Calculations on Sr₂MnTaO₆ (strontium manganese tantalum oxide) in P2₁/c (at a temperature of 300 K) with r2SCAN+U yield a cubic anharmonicity of the forces at classical thermal amplitudes as a percentage of the harmonic term of 14, a percent 4-phonon contribution to τ⁻¹ of heat-carrying phonons of 10 and a 100 × κC/(κP + κC) of 18. Calculations on zirconium tritelluride in P2₁/m (at a temperature of 300 K) with r2SCAN+rVV10 yield a cubic anharmonicity of the forces at classical thermal amplitudes as a percentage of the harmonic term of 19, a percent 4-phonon contribution to τ⁻¹ of heat-carrying phonons of 5 and a 100 × κC/(κP + κC) of 2. With r²SCAN, we obtain for DyTiO₃Cl in C2/m (at a temperature of 600 K) a cubic anharmonicity of the forces at classical thermal amplitudes as a percentage of the harmonic term of 21, a percent 4-phonon contribution to τ⁻¹ of heat-carrying phonons of 12 and a 100 × κC/(κP + κC) of 26. With r²SCAN, we obtain for MgIrTaO₆ (magnesium iridium tantalum oxide) in P4₂nm (at a temperature of 300 K) a cubic anharmonicity of the forces at classical thermal amplitudes as a percentage of the harmonic term of 15, a percent 4-phonon contribution to τ⁻¹ of heat-carrying phonons of 5 and a 100 × κC/(κP + κC) of 4. Calculations on YbBi₂O₄I in P4/mmm (at a temperature of 600 K) with r²SCAN yield a cubic anharmonicity of the forces at classical thermal amplitudes as a percentage of the harmonic term of 22, a percent 4-phonon contribution to τ⁻¹ of heat-carrying phonons of 17 and a 100 × κC/(κP + κC) of 11. Calculations on PdAu₂O₄ (palladium gold oxide) in P4/ncc (at a temperature of 300 K) with r²SCAN yield a cubic anharmonicity of the forces at classical thermal amplitudes as a percentage of the harmonic term of 14, a percent 4-phonon contribution to τ⁻¹ of heat-carrying phonons of 4 and a 100 × κC/(κP + κC) of 2. With r²SCAN, we obtain for Ba₄Ir₃NbO₁₂ (barium iridium niobium oxide) in R3̄m (at a temperature of 300 K) a cubic anharmonicity of the forces at classical thermal amplitudes as a percentage of the harmonic term of 15, a percent 4-phonon contribution to τ⁻¹ of heat-carrying phonons of 10 and a 100 × κC/(κP + κC) of 8. Calculations on spinel zinc gallate (at a temperature of 300 K) with r²SCAN yield a cubic anharmonicity of the forces at classical thermal amplitudes as a percentage of the harmonic term of 14, a percent 4-phonon contribution to τ⁻¹ of heat-carrying phonons of 4 and a 100 × κC/(κP + κC) of 3. Calculations on AgCuIn2Sn2S8 in Imm2 (at 300 K) with r²SCAN yield a cubic anharmonicity of the forces at classical thermal amplitudes as a percentage of the harmonic term of 19, a percent 4-phonon contribution to τ⁻¹ of heat-carrying phonons of 13 and a 100 × κC/(κP + κC) of 17. Calculations on Ca2Pt3O8 in C2/m (at 300 K) with r²SCAN yield a cubic anharmonicity of the forces at classical thermal amplitudes as a percentage of the harmonic term of 14, a percent 4-phonon contribution to τ⁻¹ of heat-carrying phonons of 4 and a 100 × κC/(κP + κC) of 1. Calculations on LiGeBO₄ in I4̄ (at a temperature of 300 K) with r²SCAN yield a cubic anharmonicity of the forces at classical thermal amplitudes as a percentage of the harmonic term of 13, a percent 4-phonon contribution to τ⁻¹ of heat-carrying phonons of 4 and a 100 × κC/(κP + κC) of 1. Calculations on ZnCr2Se4 in Fd-3m (at 600 K) with r²SCAN yield a cubic anharmonicity of the forces at classical thermal amplitudes as a percentage of the harmonic term of 24, a percent 4-phonon contribution to τ⁻¹ of heat-carrying phonons of 10 and a 100 × κC/(κP + κC) of 4. With r²SCAN, we obtain for Ca4Al6O13 in I-43m (at 600 K) a cubic anharmonicity of the forces at classical thermal amplitudes as a percentage of the harmonic term of 20, a percent 4-phonon contribution to τ⁻¹ of heat-carrying phonons of 14 and a 100 × κC/(κP + κC) of 21. Calculations on HfGeS₃ in Pnma (at a temperature of 300 K) with r2SCAN+rVV10 yield a cubic anharmonicity of the forces at classical thermal amplitudes as a percentage of the harmonic term of 17, a percent 4-phonon contribution to τ⁻¹ of heat-carrying phonons of 8 and a 100 × κC/(κP + κC) of 4. With r²SCAN, we obtain for AgAlCr₄S₈ (silver aluminum chromium sulfide) in F4̄3m (at a temperature of 600 K) a cubic anharmonicity of the forces at classical thermal amplitudes as a percentage of the harmonic term of 23, a percent 4-phonon contribution to τ⁻¹ of heat-carrying phonons of 11 and a 100 × κC/(κP + κC) of 6. With r²SCAN, we obtain for AgInZrS₄ (silver indium zirconium sulfide) in Imma (at a temperature of 300 K) a cubic anharmonicity of the forces at classical thermal amplitudes as a percentage of the harmonic term of 22, a percent 4-phonon contribution to τ⁻¹ of heat-carrying phonons of 17 and a 100 × κC/(κP + κC) of 20. Calculations on Zr3Pd4Bi2Sb2 in I-42m (at 600 K) with r²SCAN yield a cubic anharmonicity of the forces at classical thermal amplitudes as a percentage of the harmonic term of 23, a percent 4-phonon contribution to τ⁻¹ of heat-carrying phonons of 6 and a 100 × κC/(κP + κC) of 4. With r²SCAN, we obtain for Al₂GeSe in I4̄2d (at a temperature of 600 K) a cubic anharmonicity of the forces at classical thermal amplitudes as a percentage of the harmonic term of 25, a percent 4-phonon contribution to τ⁻¹ of heat-carrying phonons of 18 and a 100 × κC/(κP + κC) of 3. Calculations on MnOF in C2/m (at 300 K) with r2SCAN+U yield a cubic anharmonicity of the forces at classical thermal amplitudes as a percentage of the harmonic term of 15, a percent 4-phonon contribution to τ⁻¹ of heat-carrying phonons of 12 and a 100 × κC/(κP + κC) of 2. Calculations on Ge₃P₄ in P4̄3m (at a temperature of 600 K) with r²SCAN yield a cubic anharmonicity of the forces at classical thermal amplitudes as a percentage of the harmonic term of 23, a percent 4-phonon contribution to τ⁻¹ of heat-carrying phonons of 15 and a 100 × κC/(κP + κC) of 1. Calculations on zinc tellurite in Pbca (at a temperature of 300 K) with r²SCAN yield a cubic anharmonicity of the forces at classical thermal amplitudes as a percentage of the harmonic term of 16, a percent 4-phonon contribution to τ⁻¹ of heat-carrying phonons of 12 and a 100 × κC/(κP + κC) of 24. With r²SCAN, we obtain for BaMnP₂S₈ in P3̄ (at a temperature of 300 K) a cubic anharmonicity of the forces at classical thermal amplitudes as a percentage of the harmonic term of 18, a percent 4-phonon contribution to τ⁻¹ of heat-carrying phonons of 9 and a 100 × κC/(κP + κC) of 18. With r²SCAN, we obtain for SrAu2O4 in I41/a (at 300 K) a cubic anharmonicity of the forces at classical thermal amplitudes as a percentage of the harmonic term of 14, a percent 4-phonon contribution to τ⁻¹ of heat-carrying phonons of 5 and a 100 × κC/(κP + κC) of 1. With r²SCAN, we obtain for GaSb₃(PO₄)₆ in R3 (at a temperature of 600 K) a cubic anharmonicity of the forces at classical thermal amplitudes as a percentage of the harmonic term of 18, a percent 4-phonon contribution to τ⁻¹ of heat-carrying phonons of 41 and a 100 × κC/(κP + κC) of 55.